When the gas-phase abstraction Ir(acac)(CO)2 + O → Ir(CH3C(O)CHC(CH2)O)(CO)2 + OH (acac: acetylacetonate) is calculated with ωB97X-D3(BJ), the Hirshfeld charge on the Ir in the first product is 0.09 e, the O-H distance (new bond in the second product) is 0.98 Å, the O-H Mayer bond order (new bond in the second product) is 0.99 and the Hirshfeld charge on the O in the second product is -0.17 e.
We ran ωB97X-D3(BJ) on the bimolecular gas-phase abstraction step SiH$_{3}$ + IrCl(CO)$_{3}$ → SiH$_{3}$Cl + Ir(CO)$_{3}$ and found that its Hirshfeld charge on the Ir in the first product is -0.07 e, its Si-Cl distance (new bond in the second product) is 2.05 Å, its Si-Cl Mayer bond order (new bond in the second product) is 1.13 and its Hirshfeld charge on the Si in the second product is 0.34 e.